First-principles data

According to DFT (r2SCAN), LiTiSi2O6 (C2/c) has a volume of 11 A^3/atom. At the r²SCAN+rVV10 level, In2Sr3As4 (Pnnm) shows an energy liberated on incorporation of O2 of 6.88 eV per molecule and a relative mass taken up as O2 in the first step of 4.7 %. At the r²SCAN+rVV10 level, Ca3Cs3H2Br7 (P4/mmm) shows a density of 3.73 g/cm^3, an E_compound − E_competing phases of 39 meV per atom and a cohesive energy of 3.48 eV atom⁻¹. According to DFT (r2SCAN), AlIr3Sr2 (P6_3/mmc) has a density of 11.25 g/cm^3, a cohesive energy of 5.19 eV atom⁻¹ and an electronic DOS g(E_F) of 0.497 per eV per atom. According to a fit to the RPA's screening (on r²SCAN's bands), NaGeB3 (Cm) has a range-separation parameter μ of 1.27 Å⁻¹. At the DFT (r2SCAN) level, GaPtY (P-62m) shows a heat of formation of -1.2 eV atom⁻¹. According to r²SCAN+rVV10, Be2As2O7 (Pm) has a density of 4.17 g/cm^3, an E_compound − E_competing phases of 58 meV per atom and a cohesive energy of 4.96 eV atom⁻¹. According to r²SCAN+U, CoCaF6 (R-3) (remark: the magnetic order is undecided) has a maximum on-site magnetic moment of 0.89 μB and an energetic preference for ferromagnetism over the lowest-lying alternative ordering of 0.0 meV per magnetic atom. At the DFT-PBE level, PdTa2B2 (P4/mbm) shows a volume of 12 A^3/atom. At the r²SCAN+rVV10 level, OsPbCl6 (R-3) shows an elastic shear modulus of 13 GPa and an elastic modulus of 34 GPa. At the r²SCAN+rVV10 level, KOs2O6H (C2) shows a volume of 13 A^3/atom. According to r²SCAN linear response, Monte Carlo, VCr5S8 (F-43m) (transition: Curie) has a linear-response Curie temperature T_C of 604 K.